DFT results

Compound & Case & Functional & Remark & Energy barrier from the adsorbed reactants to the transition state [eV] & Transition state energy E$_{TS}$ referenced to the free reactants [eV] & Reverse activation barrier [eV] \\
\hline
α-quartz SiO$_2$(10$\bar{1}$0) with 7.6 vicinal silanols per nm² & etch step (*O)2SiF2 + H2O(g) → (*O)SiF2(OH) + *OH (H2O breaking the Si-O back bond; once the site has reacted with 1 HF), 1.31 nm² cell & HSE06-D3(BJ)//r²SCAN+rVV10 with a ωB97M-V cluster correction & r2SCAN+rVV10 missed its lab check on barriers; a higher saddle may lie on the way & 1.38 & 0.71 & 1.10 \\